Computed values

[r2SCAN+SOC] MgZr6Bi2 in P-62m: D(E) averaged from about 0.2 eV below to about 0.2 eV above EF = 0.611 states/eV per atom
[hybrid DFT (HSE06)] rhombohedral RuPt in No. 166, (10-11) slab, 4.7 Å thin film: D(E) averaged from about 0.2 eV below to about 0.2 eV above EF = 0.794 states/eV per atom